DFT results

formula & space group & functional & shear modulus G [GPa] & modulus of elasticity in tension [GPa] \\
\hline
PrAgAsP & No. 62 & r²SCAN+rVV10 & 52 & 131 \\
V4Ni2N & Fd-3m & r2SCAN & 124 & 315 \\
Ag2MgSiS4 & No. 121 & r²SCAN+rVV10 & 17 & 46 \\
BaAg2Mn(AsO4)2 & No. 147 & r²SCAN+rVV10 & 31 & 83 \\
Tm3Mg2Al & No. 123 & r2SCAN & 32 & 80 \\
Sc2BiTe & Pbcm & r2SCAN & 39 & 98 \\
Hf3Al2N & No. 213 & r2SCAN & 98 & 244 \\
Sc3MgPt2 & No. 227 & r2SCAN & 36 & 97 \\
C22F14 & No. 12 & r²SCAN+rVV10 & 8 & 21 \\
V3Ru4Si & Im-3m & r2SCAN & 111 & 291 \\
Ba2PdO3 & No. 71 & r2SCAN & 47 & 122 \\
PtAsS & Pca21 & r2SCAN & 37 & 101 \\
ordered Y2Se2.5S0.5 & No. 12 & r²SCAN+rVV10 & 25 & 64 \\
C4H2O3 & No. 19 & r²SCAN+rVV10 & 3 & 9 \\
Hg8Cd7PtTe8Se8 & No. 1 & r²SCAN+rVV10 & 12 & 32 \\
Li4Ti3Nb2V3O16 & No. 8 & r2SCAN & 70 & 179 \\
Ca3Ni6Sb4As2 & No. 71 & r2SCAN & 31 & 84 \\
Ti4N & No. 10 & r2SCAN & 81 & 206 \\
stannite Cu2HgSnSe4 & No. 121 & r2SCAN & 22 & 58 \\
Sr4Zr4O11 & Pm & r²SCAN+rVV10 & 81 & 205 \\
MgNiIr & No. 74 & r2SCAN & 77 & 202 \\
ordered CdTe0.75S0.25 & No. 215 & r²SCAN+rVV10 & 14 & 37 \\
Na2ZnTe2 & Ibam & r2SCAN & 9 & 24 \\
CsTl4Bi2 & No. 58 & r²SCAN+rVV10 & 6 & 16 \\